Calculations on Nb substituting for Zr (site 1 of 3) in Zr3SSe5 (P3m1) (1 in 12) with v2-sregTM yield a calculated E_gap (HOMO-LUMO) of 0.000 eV.

Calculations on a neutral Si vacancy (8-fold site) in ZrPtSi2 (P21/m) (32-atom cell) with r2SCAN+D3(BJ)-ATM+SOC yield a density of electronic states g(E) within roughly 0.4 eV on either side of the Fermi level of 0.343 states/eV per atom.

With PBEsol, we obtain for Ga substituting for Al (next to 2 Al, 4 B and 8 Ru) in Ru4Al3B2 (P4/mmm) (1 in 12) a substitution energy E_sub of 1.2 eV.

With PBEsol, we obtain for W_Sc in ScTeZr (P4/nmm) (1/8 substitution) a substitution energy E_sub of 3.8 eV.